gas-phase abstraction Ru(acac)2(CO)2 + CH3 → Ru(CH3C(O)CHC(CH2)O)(acac)(CO)2 + CH4, acac: acetylacetonate | ωB97X-D3(BJ) | first product's Hirshfeld charge on ruthenium 0.45 e | distance between the newly bonded C and H atoms in the second product 1.10 Å | Mayer bond order of the new C-H bond in the second product 1.00 | q_Hirshfeld(C) in product 2 -0.17 e